Q: What does HSE06 (on a learned potential's structures, which DFT didn't relax again where its forces were small, with any size correction from that potential's own relaxations, and in HSE06's lattice) give for O4SiZn2 (#122)?
A: The HSE06 migration barrier of interstitial H along the lowest-energy path is 0.669 eV.

Q: What does HSE06 (on a learned potential's structures, which DFT didn't relax again where its forces were small, with any size correction from that potential's own relaxations, and in HSE06's lattice) give for thortveitite-type O7Sc2Si2?
A: The HSE06 migration barrier of interstitial H along the lowest-energy path is 0.935 eV.

Task: estimate the HSE06 (on a learned potential's structures, which DFT didn't relax again where its forces were small, with any size correction from that potential's own relaxations, and in HSE06's lattice) result for CaMnO3 (#62).
Answer: HSE06 migration barrier of interstitial H along the lowest-energy path 0.412 eV

Task: estimate the a search for hops corrected in HSE06 (with a learned potential, which alone relaxed some or all structures) result for Ge2Ho2O7 (#92) (ion: H, by: interstitial, directions: 1).
Answer: HSE06 migration barrier of interstitial H along the lowest-energy path 0.544 eV